First-principles data

At the r2SCAN+rVV10 level, monoclinic Sc4FeSeS2 [P2/m] shows a volume of 19 Å³ per atom.